Computed values

compound, space group, case, theory, result
NaCl-type calcium selenide, -, -, DFT (PBEsol), maximum phonon frequency at Γ (simulation cell) 198.9 cm-1
In5As4Sb, R3m, "(11-20) surface, 8.7 Å film", DFT-LDA, CBM depth below vacuum 4.18 eV